First-principles data

Formula, Symmetry, System, Functional, Remark, Result
non-crystalline HfO2 with 6.7 surface OH groups per square nanometer, -, "reaction [C2H5S]* + HfCp(NMe2)3 → NMe2* + [C2H5S]Hf(C5H5)(NMe2)2 (HfCp(NMe2)3 = (cyclopentadienyl)tris(dimethylamido)hafnium) at a full inhibitor layer of ethanethiol (bound by EtSH + OH* → C2H5S* + H2O; 3.3 per nm²), less one molecule per cell,, simulation cell cross-section 1.19 nm²", HSE06-D3(BJ)//r²SCAN+rVV10, "not checked against measurements; a lower path may exist; from a constrained structure, not a true saddle; one patch of a glass that a learned potential made; the products lie above the transition state", apparent barrier (transition state vs. separated reactants) -0.35 eV
non-crystalline SiO2 with 4.1 surface OH groups per square nanometer, -, "reaction C3H9OSi* + H* → C3H10OSi at a full inhibitor layer of (dimethylamino)trimethylsilane (bound by SiMe3(NMe2) + H* → SiC3H9* + C2H7N; 2.8 per nm²), simulation cell cross-section 1.45 nm²", HSE06-D3(BJ)//r²SCAN+rVV10, r2SCAN+rVV10 missed its lab check on layers' densities and losses; a lower path may exist; an unconfirmed saddle; one patch of a glass that a learned potential made; the slab has a lower form, reaction barrier 1.59 eV
an isolated pair of neutral K and Os atoms, -, lowest electronic state found, scalar-relativistic r²SCAN, -, energy difference ΔE between the second-lowest and lowest electronic configurations found at a separation of 2.2 Å 0.26 eV; energy difference ΔE between the second-lowest and lowest electronic configurations found at a separation of 2.4 Å 0.23 eV
amorphous In-Ga oxide (In:Ga = 1:1), -, "O atom (bonded to 4 In; 3.00 Å from the defect) at interstitial H (charge -1; as H on metal; nearest metals In at 1.9 Å, In at 2.3 Å, In at 2.7 Å, In at 3.2 Å and Ga at 3.4 Å)", HSE06 on r²SCAN geometries, such values missed their lab check; a learned potential made the glass; usually not the lowest form at this charge, NQCC C_Q for ¹⁷O 4.30 MHz
free pair of neutral iridium and lead atoms, -, "lowest-energy state found, with respect to the isolated atoms", scalar-relativistic PBE0, "not checked against measurements; lacks spin-orbit coupling, which matters here", E_int at R = 2 Å 0.481 eV; E_int at R = 2.2 Å -2.547 eV; E_int at R = 2.4 Å -3.348 eV
clean Ru(0001) surface, -, "reaction [C4H9S]* + AlMe3 → Me* + [C4H9S]AlMe2* (AlMe3 = trimethylaluminium) at a full inhibitor layer of butanethiol (bound by BuSH → C4H9S* + ½ H2; 5.7 per nm²), less one molecule per cell,, simulation cell cross-section 1.57 nm²", rev-vdW-DF2//r²SCAN+rVV10, not checked against measurements; the separated products may be too high, ΔE_r for non-interacting reactants going to non-interacting products 1.11 eV
clean TiN(100), -, "reaction [C4H9S]* + Zr(NMe2)4 → NMe2* + [C4H9S]Zr(NMe2)3 (Zr(NMe2)4 = tetrakis(dimethylamido)zirconium) at a full inhibitor layer of butanethiol (bound by BuSH → C4H9S* + ½ H2; 5.6 per nm²), 1.78 nm² periodic slab, gas held at 10 Pa", transition-state theory on rev-vdW-DF2//r²SCAN+rVV10, "not checked against measurements; from a constrained structure, not a true saddle; the final products' energy is unknown; the reference layer relaxed to a lower form; with estimated vibrations", "lg(r_net / s⁻¹) per site, competing pathways excluded, T = 150 °C -81.8; lg(r_net / s⁻¹) per site, competing pathways excluded, T = 250 °C -67.7; lg(r_net / s⁻¹) per site, competing pathways excluded, T = 350 °C -58.0"
transition state of the gas-phase ligand exchange Ir(acac)(CO)2 + SiCl4 → IrCl(CO)2 + SiCl3OC(CH3)(CHC(CH3)(O)), -, "singlet path, step 1 of 2; acac: acetylacetonate", ωB97X-D3(BJ), -, distance between the Si and O atoms that become bonded in the reaction 1.84 Å; silicon-oxygen bond order from Mayer analysis for the bond that the reaction forms 0.67
α-aluminium oxide, R-3c, "interstitial Co, overall spin moment 3 μB when the defect charge is +2, 2 μB when it is +1", r²SCAN, such values missed their lab check, "ΔE_rel at q = +2, initial geometry q = +1 1.20 eV; Huang–Rhys factor in charge state +2, starting from the geometry of charge state +1 14; effective phonon energy at charge +2, +2/+1 configuration coordinate 77 meV; ΔE_rel at q = +1, initial geometry q = +2 1.20 eV; Huang–Rhys factor in charge state +1, starting from the geometry of charge state +2 14; effective phonon energy at charge +1, +2/+1 configuration coordinate 78 meV"
"Ga-doped, O-deficient anatase TiO2 (2 Ga_Ti + 1 V_O in 8 f.u.)", -, "lowest-energy configuration found, relaxed to zero stress, space group C2/m", DD-PBE0 on r²SCAN+rVV10 geometries, not checked against measurements; the anatase cell is probably only metastable, calculated bandgap 4.37 eV
"hydroxylated (-111) surface of monoclinic ZrO2, with 4.5 bridging OH groups per nm²", -, "reaction O-H* + Hf(NMe2)4 → O-Hf(NMe2)3* + HNMe2 (Hf(NMe2)4 = tetrakis(dimethylamido)hafnium) at a full inhibitor layer of bis(dimethylamino)dimethylsilane (bound by SiMe2(NMe2)2 + H* → SiC4H12N* + C2H7N; 2.3 per nm²), 1.33 nm² periodic slab, gas held at 10 Pa", transition-state theory on ωB97M-V//r²SCAN+rVV10, "not checked against measurements; from a constrained structure, not a true saddle; the final products' energy is unknown; the reference layer relaxed to a lower form; with estimated vibrations", "lg(r_net / s⁻¹) per site, competing pathways excluded, T = 150 °C -62.1; lg(r_net / s⁻¹) per site, competing pathways excluded, T = 250 °C -51.8; lg(r_net / s⁻¹) per site, competing pathways excluded, T = 350 °C -44.8"
B(SiH3)⁺ + SiH3 + 2e⁻ channel in electron ionization of gas-phase B(SiH3)2, -, -, r²SCAN-D4//ωB97X-D3(BJ), not checked against measurements, "E_th (thermochemical, 0 K) 11.53 eV"
"antipolar HfO2 (orthorhombic, Pbca, No. 61) with cation-site occupancies of 6.25% La and 6.25% Sc and a compensating O-site vacancy fraction of 3.12%", -, "zero stress, one Hf28La2Sc2O62 special quasirandom structure (SQS)", r²SCAN+rVV10, -, Bader charge of La (average) 2.12 e; Bader charge of Hf (average) 2.72 e; Bader charge of Sc (average) 2.14 e; Bader charge of O (average) -1.36 e
amorphous InGaZnO4 with an amorphous SiO2 overlayer, -, added F atom (bonded to 2 In at 2.10 to 2.17 Å with an angle of 175°; 1.3 Å into the amorphous InGaZnO4 from the interface) at an O vacancy with added 2 F (charge 0; 1.3 Å into the amorphous InGaZnO4 from the interface) in a stack, HSE06, one small model of the interface, IAO partial charge on F in the ground state -0.53 e
otherwise H-covered 4H-SiC(000-1), -, "reaction CH3Cl(g) → CH3* + Cl* (dissociative adsorption) at two neighbouring top atoms (bare C and bare C), periodic surface cell, 0.98 nm²", rev-vdW-DF2//r²SCAN+rVV10, not checked against measurements, adsorption energy before reaction (negative if bound) -0.29 eV; energy change on going from the separated reactants to the product -3.66 eV
gas-phase dissociative electron attachment e⁻ + ZnCl(dmae) → ZnCl + dmae⁻, -, dmae: 2-dimethylaminoethoxo, B2GP-PLYP-D3(BJ)//ωB97X-D3(BJ), not checked against measurements, "E_th (thermochemical, 0 K) 2.56 eV"